Calculated properties

CsCaBiBr₆ (cesium calcium bismuth bromide) (#162) by PET-OMAD-S (machine-learned potential) → incompressibility 8 GPa
ZnIn₂GeAs₄ (#121) by PET-OMat-S (machine-learned potential) → incompressibility 53 GPa
LiPS (P21/m) by DFT (LDA) → incompressibility 39 GPa
VNi₂S₆ (vanadium nickel sulfide) (#12) by rVV10 → incompressibility 45 GPa
intermetallic CrIn₁₂ (#204) by DFT-PBEsol (remark: not the ground state) → incompressibility 45 GPa
Ti5CoSi2 (P-4m2) by DFT-PBEsol → incompressibility 154 GPa
intermetallic W₂Co₃Al₃ (#99) by MACE-MPA-0 (machine-learned potential) → incompressibility 175 GPa
intermetallic CrPt₅ (#65) by PET-OMat-S (machine-learned potential) → incompressibility 220 GPa
PbGeAs₂O₈ (#12) by SevenNet-l3i5 (machine-learned potential) → incompressibility 60 GPa
NbTa₂SiC₄ (#156) by PET-MAD-S 1.6 (machine-learned potential) → incompressibility 212 GPa
IrCr₂AsO₈ (#65) by MACE-MPA-0 (machine-learned potential) → incompressibility 209 GPa
LiTaF6 (P42/mcm) by DFT-r2SCAN → incompressibility 37 GPa